[r2SCAN] RbTlIn2I2Cl2 [#10] (remark: doubtful: the cell and its end members may not have kept one structure): E_mix (ref. RbTlIn2I4 and RbTlIn2Cl4, both P2/m) = 58.38 meV/atom
[PBEsol] RbTlIn2ICl3 [#6] (remark: doubtful: the cell and its end members may not have kept one structure): E_mix (ref. RbTlIn2I4 and RbTlIn2Cl4, both P2/m) = 18.62 meV/atom